Simulation summary

At the HSE06 hybrid DFT level, Hg2Zn5Te7 (I-4m2) shows an enthalpy of formation of -0.52 eV atom⁻¹.
According to r2SCAN+rVV10, titanium(IV) selenide (P6₃/mmc) has an enthalpy of formation of -1.17 eV atom⁻¹.
At the HSE06 hybrid DFT level, BiSn₄As₂ (P1) shows an enthalpy of formation of 0.03 eV atom⁻¹.
At the AM05 level, Hf2TiMoN2 (Amm2) shows an enthalpy of formation of -1.25 eV atom⁻¹.